compound	space group	case	theory	result
fergusonite lutetium orthoniobate	C2/c	-	hybrid DFT (HSE06)	theoretical largest energy gap near the Fermi level 5.148 eV; theoretical HOMO-LUMO gap 5.148 eV
GaIn₆N₇	R-3	Y substituting for In, substitution level 1/12	HISS	theoretical largest energy gap near the Fermi level 2.323 eV; theoretical HOMO-LUMO gap 2.323 eV
MgVSiO5	Cc	neutral V vacancy, 32-atom cell	hybrid DFT (HSE06)	theoretical largest energy gap near the Fermi level 2.115 eV; theoretical HOMO-LUMO gap 2.115 eV; cell spin magnetic moment 1 μB; largest on-site spin moment 0.617 μB
half-Heusler IrTiAs	-	-	DFT (PBEsol)	theoretical largest energy gap near the Fermi level 0.864 eV; theoretical HOMO-LUMO gap 0.864 eV